Compound & Symmetry & System & Theory & Remark & Result \\
\hline
(001) CuCl$_{2}$ & - & top Cu atom (originally bonded to 4 Cl) carrying 1 OH (the surface has 1 Cl fewer), 1.67 nm² supercell & r²SCAN+rVV10 & a lower magnetic state may exist & net Bader charge on the Cu atom 1.07 e; sum of the Bader charges of the ligands -0.56 e; Cu atom outward displacement -0.12 Å; shortest copper–surface bond length 2.28 Å; N$_{b}$(Cu–surface), remaining 3 \\
(110) CuBr & - & top Cu atom (originally bonded to 3 Br) carrying 1 Cl (the surface has 1 Br fewer), 1.78 nm² supercell & r²SCAN+rVV10 & the whole slab distorted, so it may not be the real surface & net Bader charge on the Cu atom 0.54 e; Cu atom outward displacement -0.01 Å; shortest copper–surface bond length 2.35 Å; N$_{b}$(Cu–surface), remaining 2 \\
YAG (Y3Al5O12) & Ia-3d & Cu on Y's site & DFT-r2SCAN & this charge state isn't settled & Q$_{Bader}$(Cu), q = +3 1.32 e; Q$_{Bader}$(Cu), q = +1 1.30 e; Q$_{Bader}$(Cu), q = 0 1.29 e; Q$_{Bader}$(Cu), q = -1 1.17 e; Q$_{Bader}$(Cu), q = -2 0.71 e \\
stibnite Sb$_{2}$S$_{3}$ & Pnma & interstitial Cu atom (Cu$_\text{i}$) & r²SCAN+rVV10 & - & Q$_{Bader}$(Cu), q = +3 0.61 e; Q$_{Bader}$(Cu), q = +1 0.48 e; Q$_{Bader}$(Cu), q = -1 0.43 e; Q$_{Bader}$(Cu), q = -3 0.43 e \\